## AlAu6GaSr4 (Fmm2)
PET-OMAD-S (machine-learned potential) results
remark: doubtful: the cell and its end members may not have kept one structure
energy of mixing from Sr2Au3Ga and Sr2Au3Al in the Pmm2 structure: -0.147 meV/atom